First-principles data

[DFT (r2SCAN)] CuAu-type In₀.₅Ga₀.₅As, migration of the platinum interstitial, an ordered alloy, path: the lowest for long-range travel, charge 0 (remark: a rival form or path lies close; not checked against measurements): energy barrier to migration with the cell volume changed hydrostatically by -1.5% = 0.673 eV, energy barrier to migration with the cell volume changed hydrostatically by +1.5% = 0.683 eV, minimum hopping barrier among orientations at ε = +1%, uniaxial stress σ ∥ [100] (indices of the tetragonal cell) = 0.647 eV
[DFT (r2SCAN)] wurtzite beryllia in P6₃mc, migration of the helium interstitial, path: the lowest for long-range travel along one line, charge 0 (remark: a rival form or path lies close; not checked against measurements): energy barrier to migration with the cell volume changed hydrostatically by -1.5% = 1.882 eV, energy barrier to migration with the cell volume changed hydrostatically by +1.5% = 1.790 eV, activation energy for migration under -2% biaxial strain in the (001) plane = 2.176 eV, activation energy for migration under +2% biaxial strain in the (001) plane = 1.533 eV, hopping barrier at ε = -1% under uniaxial stress σ ∥ [100] = 1.893 eV, hopping barrier at ε = +1% under uniaxial stress σ ∥ [100] = 1.771 eV
[RPBE] hcp cobalt in P6₃/mmc, diffusion of cobalt-site platinum via cobalt vacancies, path: the lowest for long-range travel (remark: a rival form or path lies close; this method missed its lab check): energy barrier to migration with the cell volume changed hydrostatically by -1.5% = 1.077 eV, energy barrier to migration with the cell volume changed hydrostatically by +1.5% = 1.044 eV, activation energy for migration under -2% biaxial strain in the (001) plane = 1.154 eV, activation energy for migration under +2% biaxial strain in the (001) plane = 0.872 eV, Em under [100] uniaxial stress at -1% strain (most favourable orientation) = 1.061 eV, Em under [100] uniaxial stress at +1% strain (most favourable orientation) = 1.027 eV
[DFT (r2SCAN)] zincblende boron nitride, diffusion of boron-site lanthanum via boron vacancies, path: the lowest for long-range travel, charge -3 (remark: not checked against measurements): energy barrier to migration with the cell volume changed hydrostatically by -1.5% = 4.967 eV, energy barrier to migration with the cell volume changed hydrostatically by +1.5% = 4.947 eV, activation energy for migration in the most favorable orientation, (001) biaxial strain of -2% = 5.189 eV, activation energy for migration in the most favorable orientation, (001) biaxial strain of +2% = 4.919 eV, Em under [110] uniaxial stress at -1% strain (most favourable orientation) = 5.118 eV, Em under [110] uniaxial stress at +1% strain (most favourable orientation) = 4.883 eV